At the r2SCAN level, Au1 Ca1 O6 Pb2 (space group Cmmm) shows a ΔH_f of -1.32 eV atom⁻¹.
According to r2SCAN, U2Zr3Sn4 (space group P63/mcm) has a net magnetization of 0.00 μB per atom.
According to vdW-DF3-opt2, LiHCO2·H2O (space group Amm2) has a net magnetization of 0.00 μB per atom.
At the HSE06 level, O6 Sb1 Sr2 Y1 (space group R-3) shows a calculated electronic band gap of 5.73 eV.
At the r²SCAN with independent particles and HSE06's gap, where absorption reaches 1 per μm level, Ac1 Lu1 S3 (space group Pnma) (remark: 1.47 eV above the gap) shows an optical absorption edge taken at α = 1 μm⁻¹ of 2.97 eV.
According to r2SCAN, As4 Ba1 K1 Ru4 (space group Cmmm) has a ⟨σ_abs⟩/V over the 700–1350 nm band for a small sphere in H₂O of 6.8 μm² per μm³ and a ⟨σ_abs⟩/V over the 400–700 nm band for a small sphere in H₂O of 15.9 μm² per μm³.
At the r2SCAN level, Bi1 O8 Sm1 V2 (space group I4132) (remark: 4f moments left out) shows a net magnetization of 0.00 μB per atom.
At the r2SCAN level, Rh3 V1 (space group Pm-3m) shows a theoretical density of 11.11 g/cc, a signed distance to the hull of all other phases (positive above) of 9 meV/atom, an energy of cohesion of 5.66 eV atom⁻¹ and a density of states at the Fermi energy of 0.52 per eV per atom.